Simulation summary

intermetallic In6GaBi2 (C2/m) | r²SCAN+rVV10 | nearest-neighbour spacing d(In–In): 3.07 Å | shortest In–Bi distance: 3.11 Å | shortest In–Ga distance: 3.13 Å
LiPd4HgP (lithium palladium mercury phosphide) (P4/mmm) | DFT-r2SCAN | mean Bader atomic volume of lithium: 3.4 Å^3 | mean Bader atomic volume of palladium: 17.6 Å^3 | mean Bader atomic volume of mercury: 22.3 Å^3 | mean Bader atomic volume of phosphorus: 12.6 Å^3
intermetallic ScHf3 (P6_3/mmc) | DFT-r2SCAN | resistivity–mean free path product along the worst axis: 21.1 ×10⁻¹⁶ Ω m²
CsCoScF6 (cesium cobalt scandium fluoride) (C2/m) | r²SCAN+U | mean atomic volume: 16.9 Å^3/atom